First-principles data

L12 TiPt3 in Pm-3m, +2% uniaxial strain along [111] by LAK → near-Fermi-level density of states (DOS, window half-width ≈ 0.2 eV) 0.352 states/eV per atom, mean carrier speed at the Fermi energy 2.697 10⁵ m/s, strain energy E$_{s}$ 6.012 meV/atom, stress along the uniaxial loading direction (positive for tension) 6.054 GPa